Computed values

O vacancy with added NH near the a-SiO2/a-InGaZnO4 interface, z = 0.3 Å into amorphous SiO2, with z = 0 at interface 1; TASK (remark: one site in one model; a metastable level in HSE06; the passivant doesn't stay bonded at the defect; includes a wider rearrangement of the stack; the same calculation in HSE06 missed its lab check); transition level above valence band of amorphous InGaZnO4 (+2/+1) 0.32 eV